According to GFN1-xTB (tight binding), tungsten molybdenum sulfide (W2MoS9) (Cmmm) (under an applied pressure of 4.5 GPa) has a density of states within about 0.4 eV of the Fermi level of 0.294 states/eV per atom.
At the DFT-PBE level, LiAgO (R3m) shows a density of states within about 0.4 eV of the Fermi level of 0.474 states/eV per atom.
According to DFT-PBEsol, silver aluminum telluride (AgAlTe2) (Pm) (under uniaxial strain of +1.5% in the [100] direction) (remark: doubtful: the average over energy may be far from the value at the Fermi level itself, and can even change the other way) has a density of states within about 0.4 eV of the Fermi level of 0.472 states/eV per atom.
According to rev-vdW-DF2, ordered TaW0.5Mo0.5S4 (Cm) (+2.4% isotropic strain within the (001) plane) has a density of states within about 0.4 eV of the Fermi level of 0.393 states/eV per atom.
According to DFT-PBE, zirconium tungsten nitride (ZrWN2) (P3m1) has a density of states within about 0.4 eV of the Fermi level of 0.369 states/eV per atom.
At the PW91 level, GaSb (Pmmn) (on the lattice of AlSb) shows a density of states within about 0.4 eV of the Fermi level of 0.483 states/eV per atom.
According to DFT-r2SCAN, Co2PtPd (Pmmm) (spins ferromagnetic) has a density of states within about 0.4 eV of the Fermi level of 0.874 states/eV per atom, a spin polarisation near the Fermi level of -65.42 % and a largest spin moment on one atom of 2.155 μB.
According to AM05, ordered FeGe0.5Si0.5 (P-6m2) has a density of states within about 0.4 eV of the Fermi level of 0.803 states/eV per atom, a spin polarisation near the Fermi level of -59.08 % and a largest spin moment on one atom of 1.192 μB.
According to DFT (LDA), Nb3TiO8 (Cmmm) (-1.5% uniaxial strain along [010]) has a density of states within about 0.4 eV of the Fermi level of 0.549 states/eV per atom.
At the DFT-PBEsol level, HfWO4 (Pc) (+3% uniaxial strain along [001]) shows a density of states within about 0.4 eV of the Fermi level of 0.354 states/eV per atom.
At the PBE+D3(BJ) level, tungsten rhenium selenide (W3ReSe8) (P-6m2) shows a density of states within about 0.4 eV of the Fermi level of 0.246 states/eV per atom, a spin polarisation near the Fermi level of 14.92 %, a shear modulus (Hill average) of 39.47 GPa, a Young's modulus (Hill average) of 94.21 GPa, an elastic constant C11 of 151.8 GPa and an elastic constant C12 of 19.76 GPa.
According to DFT-PBE, mu-Nb7Co6 (+3% isotropic strain within the (0001) plane) has a density of states within about 0.4 eV of the Fermi level of 1.137 states/eV per atom, an energy relative to the unstrained cell of 26.16 meV/atom and a mean in-plane stress, positive in tension of 9.780 GPa.
At the DFT-PBE level, AlGaNAs (Pc) (at the lattice parameters of AlGaNP) shows a density of states within about 0.4 eV of the Fermi level of 0.137 states/eV per atom.
According to DFT-PBE, yttrium nickel boride (YNi4B) (P6/mmm) (ε = +3% along [11-20], all other strain components zero) has a density of states within about 0.4 eV of the Fermi level of 0.598 states/eV per atom.
At the DFT-r2SCAN level, Fe2PtPd (Pmm2) (spins alternating (010) planes) shows a density of states within about 0.4 eV of the Fermi level of 0.856 states/eV per atom, a spin polarisation near the Fermi level of -2.17 % and a largest spin moment on one atom of 3.359 μB.
According to vdW-DF-C09, ordered PtS0.75Se0.75Te0.5 (Pm) (remark: doubtful) has a density of states within about 0.4 eV of the Fermi level of 0.266 states/eV per atom.
At the DFT-r2SCAN level, ruthenium palladium nickel silicide (Ru4PdNi3Si4) (Pm) shows a density of states within about 0.4 eV of the Fermi level of 0.670 states/eV per atom.
According to LAK, MoNb6N7 (R-3m) has a density of states within about 0.4 eV of the Fermi level of 0.573 states/eV per atom.
According to WC, Ni7Si4 (P-6m2) has a density of states within about 0.4 eV of the Fermi level of 0.479 states/eV per atom.
According to DFT-r2SCAN, ordered W0.25Mo0.75Se0.75Te1.25 (Pm) (-1.5% isotropic strain within the (001) plane) has a density of states within about 0.4 eV of the Fermi level of 0.244 states/eV per atom.
At the DFT-PBEsol level, HfZr2N3 (C2/m) (Immm order) shows a density of states within about 0.4 eV of the Fermi level of 0.311 states/eV per atom.
According to DFT (LDA), Lu4PdGe8 (Pmm2) (at 10 GPa) has a density of states within about 0.4 eV of the Fermi level of 0.320 states/eV per atom.
According to r2SCAN+D3(BJ), RbTe2Se6 (R-3m) (under an applied pressure of 2 GPa) has a density of states within about 0.4 eV of the Fermi level of 0.441 states/eV per atom.
According to vdW-DF2, WV3Se7Te (P3m1) (on the lattice of WMo3Se7Te) has a density of states within about 0.4 eV of the Fermi level of 0.318 states/eV per atom, a spin polarisation near the Fermi level of -26.61 % and a largest spin moment on one atom of 1.096 μB.